Calculated properties

Au adatom on Au(111), ε_biax = +1.5% / RPBE (remark: the same calculation in r2SCAN+rVV10 missed its lab check on metal adatoms) / adatom adsorption energy E_ads (gas-phase atom as zero, negative if bound) -2.086 eV
perovskite-phase SrTiO3 with Zr occupying 1 of the Ti sites in 4 formula units, P4 phase, (001) film, biaxial strain of -3%, a ≤ b in pseudocubic notation / GGA-PBEsol (remark: the same calculation in r2SCAN+rVV10 missed its lab check; for one orientation of the dopants; the cell is polar, so this may be a frozen ferroelectric's response; r2SCAN+rVV10 missed a lab check of how strain shifts anatase's soft mode; omits the quantum motion that keeps real SrTiO3 non-polar) / wavenumber of the soft transverse optical phonon polarised along a 135 cm⁻¹ / soft phonon frequency for polarization along b 135 cm⁻¹ / frequency of the c-polarised soft phonon 152 cm⁻¹ / relative weight of the soft mode in the phonon part of the permittivity (E ∥ a) 0.34 / fractional soft-mode contribution to ε_ion along b 0.34 / proportion of the ionic dielectric response along c arising from the soft phonon 0.39
melt-quenched amorphous InGaZnO4 (quench rate 3 K/ps), Ga atom (bonded to 4 O; 3.32 Å from the defect) at interstitial H (charge +1; as a hydroxyl; nearest metals Zn at 2.3 Å, In at 2.7 Å, In at 2.7 Å, In at 2.8 Å and Zn at 3.0 Å) / HSE06 on r2SCAN geometries (remark: such values missed their lab check; a learned potential made the glass) / gallium-71 quadrupolar coupling C_Q 22.2 MHz
Co (space group P63/mmc), constant hydrostatic P = 4 GPa, tension ∥ [2-1-10], other σij relaxed, σ and ε referenced to the state under P alone / GGA-PBEsol / ΔV/V0 at 1% tensile strain 0.4 % / ΔV/V0 at 2.5% tensile strain 1.0 % / ΔV/V0 at 5% tensile strain 1.9 % / ΔV/V0 at 6.2% tensile strain 2.2 % / ΔV/V0 at 7.5% tensile strain 2.5 % / ΔV/V0 at 8.4% tensile strain 2.6 %
SiF4 adsorbed on amorphous SiO2 with 4.1 OH per nm², coverage 0.69 per nm², intact / ωB97M-V//r2SCAN+rVV10 (remark: the same calculation in r2SCAN+rVV10 missed its lab check; one small patch, and a learned potential made the glass; the surface is metastable, as it has a lower form) / adsorbate binding energy Eb (more negative = stronger binding) -0.51 eV
B substituting for Si at the coincidence interface of tetragonal MoSi2(110) with Si-terminated 3C-SiC(111), solute on the most open Si site, one per 0.71 nm², 4:9 cell match, 0.1° rotation, SiC strain -2% and -2.3% / r²SCAN (remark: not checked against measurements; an idealized interface, with no sites tried inside the SiC; the solute relaxes over 1 Å off that site) / impurity segregation energy with respect to a substitutional lattice site in bulk MoSi2 (negative if bound) 0.17 eV
amorphous mixed oxide of indium, gallium and zinc in the atomic proportions 1:2:1, nearest metal to an H on metal at an O vacancy holding one H (charge +1) / LAK ΔSCF on r2SCAN geometries (remark: not checked against measurements; a learned potential made the glass; without the cell's charged background, about 0.2 eV higher per unit of positive charge; some sites include a lasting rearrangement of the glass) / Ga 2p core-level shift (CLS) averaged over 8 Ga sites and referenced to the mean Ga binding energy in the defect-free film 0.00 eV / Ga 2p binding energy minus its mean value in the defect-free film (minimum over 8 Ga sites) -0.30 eV / Ga 2p core-level binding energy shift relative to the Ga average in the defect-free film (maximum over 8 sites where the atom is Ga) 0.21 eV
the gas-phase insertion SiHCl3 + SiCl2 → SiHCl2SiCl3 / transition-state theory with Eckart tunneling on ωB97M-V//ωB97X-D3(BJ) (remark: this method missed its lab check on rates; may be far slower at low pressure) / log10 of the bimolecular rate constant in cm³/(molecule·s) at 100 °C (high-pressure limit) -22.7 / log10 of the bimolecular rate constant in cm³/(molecule·s) at 200 °C (high-pressure limit) -21.1 / log10 of the bimolecular rate constant in cm³/(molecule·s) at 300 °C (high-pressure limit) -20.0 / log10 of the bimolecular rate constant in cm³/(molecule·s) at 400 °C (high-pressure limit) -19.2
elementary step BH2OCH(CH2N(CH3)2)(CH3)* → BHOCH(CH2N(CH3)2)(CH3)* + H* on the (111) surface of copper / harmonic transition-state theory on RPBE//rev-vdW-DF2 (remark: the reactant is unbound in this method, so this means little) / log10 of the forward rate constant in s⁻¹ at 200 °C 11.1 / log10 of the forward rate constant in s⁻¹ at 300 °C 11.5 / log10 of the forward rate constant in s⁻¹ at 400 °C 11.7
Mo((CH3)3CN)(N(CH3)2) adsorbed on Mo(111) / optB88-vdW//rev-vdW-DF2 (remark: the same calculation in rev-vdW-DF2 missed its lab check) / formation energy w.r.t. Mo(s) + CH4(g) + NH3(g) + H2(g) 1.31 eV
oxygen vacancy close to the interface between amorphous Al2O3 and (-201) β-Ga2O3, 1.0 Å into the amorphous Al2O3 from interface 2, at a site bonded to 3 Al, Fermi level at the VBM of β-Ga2O3, against O2 molecules / r²SCAN (remark: one site in one model; a lower structure may be missing; not checked against measurements) / E^f (q = +2) -0.50 eV
amorphous Ta2O5 with 4.7 OH/nm², tricarbonyl(trimethylenemethane)ruthenium adsorbed on a full inhibitor layer of aniline (bound by aniline + OH* → C6H6N* + H2O; 3.9 per nm²), 1.27 nm² supercell, gas pressure 10 Pa / transition-state theory on optB88-vdW//r2SCAN+rVV10 (remark: not checked against measurements; one patch of a glass that a learned potential made; the slab has a lower form; with estimated vibrations) / log10 θeq of the intact molecule at 250 °C, neglecting reactions -7.3
H loss from cyclo[CH(CH3)CH2CH2CH2CH2]* to the surface, giving cyclo[C(CH3)CH2CH2CH2CH2]* + H*, on Ir(211) / harmonic transition-state theory on RPBE//rev-vdW-DF2 (remark: the reactant is unbound in this method, so this means little) / log10 of the forward rate constant in s⁻¹ at 200 °C 5.0 / log10 of the forward rate constant in s⁻¹ at 300 °C 6.2 / log10 of the forward rate constant in s⁻¹ at 400 °C 7.1
zinc-blende InP, H interstitial (H_i), charge +1, C3v symmetry, local vibrational mode: the highest of 4 found about its light atoms, mainly a stretch of P-H / r²SCAN (remark: further local modes may be missing) / ν_harm 2356 cm⁻¹ / harmonic frequency calculated in the 64-atom host supercell with one k-point 2370 cm⁻¹ / harmonic vibrational frequency of the deuterated defect (H → D) 1689 cm⁻¹
LaNi2Si (space group R-3m), r2SCAN structure / HSE / areal ballistic conductance for transport normal to the (0001) plane 0.368 ×10¹⁵ S/m² / areal ballistic conductance for transport normal to the (10-10) plane 0.734 ×10¹⁵ S/m² / areal ballistic conductance for transport normal to the (11-20) plane 0.717 ×10¹⁵ S/m² / areal ballistic conductance for transport normal to the (10-11) plane 0.734 ×10¹⁵ S/m²
the reactant complex of the gas-phase abstraction BCl3 + SiH3 → BCl2 + SiH3Cl, doublet / ωB97X-D3(BJ) / ΔS(298 K, 1 bar) relative to separated reactants -143.6 J/(mol K) / length of the additional B-Si bond between the two reactants 2.24 Å / bond order (Mayer) of the additional B···Si bonding interaction between the reactants 0.53 / Hirshfeld group charge Q of the atoms originating from the first reactant -0.15 e / α minus β electron population on the first reactant's atoms 0.59
reaction Al(Me-amd)* → Al* + Me-amd* on Al-terminated θ-CuAl2(001) precovered with 10.9 Al per nm², 1.46 nm² cell, Me-amd: N,N'-dimethylacetamidinate / rev-vdW-DF2 (remark: this method missed its lab check on clean surfaces' barriers; an adsorbed state may be short-lived; the saddle has no imaginary mode on a rigid slab; the surface itself rearranges) / ETS − E(separately adsorbed products) 0.75 eV
amorphous In-Ga oxide (In:Ga = 3:1), In atom (bonded to 4 O; 2.87 Å from the defect) at an O vacancy (charge 0; the missing O was bonded to 2 In and 1 Ga; nearest metals Ga at 1.6 Å, In at 2.0 Å, In at 2.6 Å, In at 2.9 Å and In at 3.7 Å) / LAK on r2SCAN geometries (remark: such values missed their lab check, which had only other elements; a learned potential made the glass) / ¹¹⁵In NMR quadrupolar coupling parameter C_Q -265 MHz
β-Si3N4(0001) (6.0 NH2/nm², 6.0 NH/nm²), C atom (in C4H12NSi; bonded to 3 H and C; one of 2 alike) of the adsorbed product of the step N-H* + SiH2(NEt2)2 → N-SiH2(NEt2)* + HNEt2, θ = 0.67 nm⁻² / r2SCAN+rVV10 (remark: the product may have lower forms) / C–H bond length 1.09 Å / C-C bond distance 1.53 Å / height along the surface normal, measured from the adsorbate-free slab's topmost heavy atom 3.3 Å
elementary step *SiCl + *H → *HCl + *Si on the Si-terminated (011) surface of PtSi (b < a < c setting) / rev-vdW-DF2 (remark: this method missed its lab check) / barrier height from the separately adsorbed reactants 1.84 eV
SiCl4 on clean CoSi2(111) with a Si-Co-Si trilayer termination, molecular adsorbate, areal density 0.91 nm⁻² / r2SCAN+rVV10 (remark: at best metastable, as a reacted form is lower in r2SCAN+rVV10) / minimum nonbonded Cl(ads)···Si(surf) distance 3.87 Å / maximum adsorption-induced Si–Cl bond length change 0.002 Å
dangling bond of N3≡Ga• type near the GaN(1-100)/SiO2 interface, located in GaN, interface 1 at a distance of 0.6 Å / HSE (remark: one site in one model; this method failed its lab check on Si and SiC) / optical (vertical) defect level for charge +1 → 0, referenced to the valence band edge of GaN 3.76 eV / ionic relaxation energy in charge state 0 after a vertical transition from charge state +1 0.91 eV / optical (vertical) defect level for charge 0 → +1, referenced to the valence band edge of GaN 1.72 eV / ionic relaxation energy in charge state +1 after a vertical transition from charge state 0 1.13 eV / mass-weighted structural difference between the equilibrium geometries in charge states +1 and 0 3.7 amu^½ Å
Mg17Ba2 (space group R-3m), DFT-r2SCAN optimised crystal structure / HSE06 + Boltzmann transport with a constant mean free path (remark: the same calculation in r2SCAN missed its lab check) / 1/(e·abs(mean RH)) at 295 K 1.25 ×10²² cm⁻³ / carrier Hall mobility normalised to a mean free path of 1 nm at 295 K 2.30 cm² V⁻¹ s⁻¹
bond scission of adsorbed CH3C(C)OH that gives CH3C(C)O* and H* on rhodium (111) / harmonic transition-state theory on rev-vdW-DF2 (remark: this method missed its lab check on barriers) / log10 of the forward rate constant in s⁻¹ at 200 °C 9.1 / log10 of the forward rate constant in s⁻¹ at 300 °C 9.9 / log10 of the forward rate constant in s⁻¹ at 400 °C 10.4 / log10 of the reverse reaction rate per site in s⁻¹ at unit coverages and 300 °C 9.7